Simulation summary

[r2SCAN+rVV10] Fm-3m Rh(111) on P-62m CaAgP(10-10) (remark: this method failed a lab check: work of separation): work of separation per unit area = 3.14 J/m2
[r2SCAN+rVV10] Pmn2_1 Cu2ZnSiS4(010)/Fm-3m ZrO2(111) interface: work of separation per unit area = 0.72 J/m2, shortest interatomic distance across the interface = 2.06 Å, interface dipole potential step ΔV = 0.28 eV
[r2SCAN+rVV10] Cr(110) on PbWO4(101) (scheelite structure) (remark: this method failed a lab check: a work of adhesion's change between two substrates): interface separation energy = 1.25 J/m2, metal–substrate work of adhesion W_a (not exceeding 2σ_metal) = 1.25 J/m2, θ_c = 127 degrees
[r2SCAN+rVV10] Pmmn Ag3Sn(001)/R-3m BaSiF6(11-20) interface (remark: this method failed a lab check: work of separation): work of separation per unit area = 0.38 J/m2